Q: What does PBE0-D3(BJ) give for the gas-phase reaction Si(OMe)3(OEt) → Si(OMe)3 + OEt?
A: The Si-O bond distance to the departing ligand in the reactant complex is 1.623 Å, the total Mayer-Wiberg bond order to the leaving ligand is 0.78, the relaxed force constant of the bond that breaks is 498 N/m, the q$_{Bader}$(leaving ligand) in the reactant is -0.81 e and the ΔE$_{elec}$ for dissociation into unrelaxed fragments is 518 kJ mol⁻¹.